RaSrN$_{4}$ (C2, #5) by r2SCAN → formation energy -0.56 eV/atom
TiGa6 (P63/mmc) by r2SCAN → unscreened plasma energy of free electrons 5.18 eV, least unscreened plasma energy over polarisations 4.34 eV, lowest plasmon 14.57 eV, sunlight absorbed by an opaque piece 35 %, daylight through a 10 nm film 12 %, width of hyperbolic range 0.00 eV
CdSnGeAsP (P1, #1) by r2SCAN → absorption of a small sphere in water (400 to 700 nm) 7.1 μm²/μm³, absorption of a small sphere in water (700 to 1350 nm) 1.8 μm²/μm³
La$_{3}$Pt$_{4}$Al$_{2}$ (C2/m, #12) by r2SCAN → interband ε2 (3 eV) 12, interband ε2 (5 eV) 8.3
Ca$_{2}$EuIrO$_{6}$ (R$\bar{3}$, #148) by r2SCAN → field gradient Vzz (Ca) 3.51 ×10²¹ V/m², field gradient's asymmetry (Ca) 0.00, quadrupole coupling size (Ca) 3.46 MHz, highest NQR line (Ca) 0.742 MHz, field gradient Vzz (O) 7.15 ×10²¹ V/m², field gradient's asymmetry (O) 0.22
YMg4Ag5 (P4/mmm) by r2SCAN → wavelength (dip in reflectance) 570 nm, reflectance (dip in reflectance) 60 %
LaMgCo (P$\bar{1}$, #2) by r2SCAN → formation energy 0.04 eV/atom
RbGeH3 (P21/m) by r2SCAN → formation energy -0.19 eV/atom
Pd$_{2}$AuSn$_{4}$ (R$\bar{3}$m, #166) by r2SCAN (remark: metallic, and in good metals electrons carry most of the heat) → bulk over shear modulus 3.48, longitudinal sound speed 3.68 km/s, transverse sound speed 1.68 km/s, mean sound speed 1.89 km/s, Debye temperature 201 K, minimum lattice thermal conductivity 0.50 W/(m K)
Ba$_{3}$Ag$_{3}$In (Cmcm, #63) by r2SCAN → elastic constant (C44) 12.6 GPa, elastic constant (C55) 12.5 GPa, elastic constant (C66) 12.2 GPa
Sr$_{2}$ZnAs$_{2}$ (P$\bar{6}$m2, #187) by r2SCAN+rVV10 → nearest neighbours (Zn–As) 2.50 Å, nearest neighbours (Sr–As) 3.04 Å
DyCuPb (P6$_{3}$mc, #186) by r2SCAN → mean interband ε2 from 800 to 2500 nm 13